DFT results

## AlB2-type HfB₂ (space group P6/mmm)
PBEsol results
remark: without LO-TO splitting
highest Γ-point phonon frequency: 825 cm^-1

## half-Heusler YPtSb, biaxially strained by -2% in the (001) plane
PBE results
remark: without LO-TO splitting
highest Γ-point phonon frequency: 188 cm^-1

## TaSe₂, 2D sheet
optB88-vdW results
remark: without LO-TO splitting
highest Γ-point phonon frequency: 251 cm^-1

## monoclinic AuCu₃Sn₄ (space group C2/m)
PET-OMAD-S (machine-learned potential) results
remark: without LO-TO splitting
highest Γ-point phonon frequency: 224 cm^-1

## tetragonal VWO₅ (space group I4mm)
MACE-MPA-0 (machine-learned potential) results
remark: without LO-TO splitting
highest Γ-point phonon frequency: 914 cm^-1

## rhombohedral ordered KCl₀.₅Br₀.₅ (space group R-3m), ε_biax = -3% in the (0001) plane, all other strains zero
vdW-DF2 results
remark: without LO-TO splitting
highest Γ-point phonon frequency: 165 cm^-1

## cubic Ru₃RhN (space group Pm-3m)
LDA results
remark: without LO-TO splitting
highest Γ-point phonon frequency: 436 cm^-1

## tetragonal ordered InAs₀.₅P₀.₅ (space group P-4m2), ε_biax = +2.4% in the (001) plane, all other strains zero
PBEsol results
remark: without LO-TO splitting
highest Γ-point phonon frequency: 275 cm^-1

## tetragonal Si₂CGe (space group I-42d)
LDA results
remark: without LO-TO splitting
highest Γ-point phonon frequency: 713 cm^-1

## ordered In₀.₅Ga₀.₅S, 2D sheet, -2% in-plane biaxial strain
PET-MAD-S 1.6 (machine-learned potential) results
remark: without LO-TO splitting
highest Γ-point phonon frequency: 346 cm^-1

## trigonal Fe₈CoNi₃ (space group P-3m1)
SevenNet-0 (machine-learned potential) results
remark: without LO-TO splitting
highest Γ-point phonon frequency: 383 cm^-1

## GeSiO4 (space group P21212), +2.4% biaxial strain in the (100) plane
PBEsol results
remark: without LO-TO splitting
highest Γ-point phonon frequency: 805 cm^-1